Computed values

monoclinic BiTlF8 (P2_1); r²SCAN+rVV10; formation enthalpy -1.98 eV/atom
tetragonal Sr2BaSiO5 (I4/mcm); DFT (r2SCAN); formation enthalpy -3.22 eV/atom
tetragonal AgLaSi (I4_1md); DFT (PBEsol); formation enthalpy -0.55 eV/atom
Ti2Ta (I4/mmm); DFT (PBE); formation enthalpy 0.09 eV/atom